Simulation summary

At the r²SCAN level, Mn at the Σ13 (431)[-111] symmetric tilt grain boundary in fcc Cu (one solute atom per 0.98 nm²) (remark: this method missed its lab check) shows a segregation energy from a substitutional site in bulk Cu (negative if bound) (most stable site) of -0.43 eV. At the transition-state theory on r2SCAN+rVV10 level, the reaction MoOF4 → MoOF4* (in which the surface's Si-H bond parts) on H/Si(100)-(2×1) at one H per dimer atom (surface cell area 1.18 nm², p = 10 Pa) (remark: this method missed its lab check on sticking probabilities; a higher saddle may lie on the way; a spin crossing wasn't calculated; an electron probably moves on adsorption; its electronic state is in doubt; the path was followed in a higher electronic state; with estimated vibrations) shows a log10 of the prefactor of the reaction from the adsorbed state in s⁻¹ (250 °C) of 12.9 and a log10 of the rate constant of the reaction from the adsorbed state in s⁻¹ (250 °C) of 0.5.